Calculated properties

Crystal	Space group	Theory	Remark	Mixing energy relative to SrO2 and BaO2 in the Pnma structure [meV per atom]
Sr3BaO8	Pmm2, no. 25	vdW-DF-cx	doubtful: it includes the strain energy of another functional's geometry	20.55